{"compound": "cubic ZrRh₃(111)/hexagonal MoS₂(0001)", "method": "r2SCAN+rVV10", "remark": "this method failed a lab check: work of separation", "work per unit area to separate the interface into two free surfaces [J/m^2]": 1.97}